Computed values

Ti3MoN2 (C2/m) by rev-vdW-DF2 (remark: doubtful: it includes the strain energy of another functional's geometry) => formation energy -1.20 eV per atom
Bi3Sb3Se2Te7 (P3m1), arsenic-for-tellurium substitution (site 3 of 7), site fraction 1/21 by HSE06+D3(BJ) => calculated gap between filled and empty levels 0.000 eV
Sc2SbS (R3m), (11-20) facet, thickness t = 3.7 Å by HSEsol => work function 3.93 eV
TiPd7Cu4 (P-3m1), (10-10) facet, thickness t = 7.4 Å by r2SCAN+SOC => density of states within about 0.2 eV of the Fermi level 0.507 states/eV per atom
Fe2TlSe2 (I4/mmm), (100) facet, thickness t = 5.4 Å by DFT-PBEsol => magnetic moment 1.16 μB per atom
Sc4Ni4Ga3Si (P2/m) by DFT-r2SCAN => density 6.115 g/cm³, mean distance to the nearest neighbour 2.578 Å, lattice constant a 5.093 Å, lattice constant b 5.055 Å, lattice constant c 6.875 Å, β of the conventional cell 90.73 °
Si2PN (P2/m) by r2SCAN0 => median energy of the optical transitions 6.367 eV
ScPt2Sn (P63/mmc), zinc-for-tin substitution, site fraction 1/8 by r2SCAN+SOC (remark: doubtful) => substitution energy 0.27 eV